First-principles data

| formula | space group | functional | calculated energy gap [eV] |
|---|---|---|---|
| PbNaK2F8 | P2/m | hybrid DFT (HSE06) | 4.07 |
| Ag2HfTeO6 | R3 | hybrid DFT (HSE06) | 2.35 |
| In2MgS4 | P4_122 | hybrid DFT (HSE06) | 2.05 |
| Sr5Si2P6 | Pbam | hybrid DFT (HSE06) | 0.86 |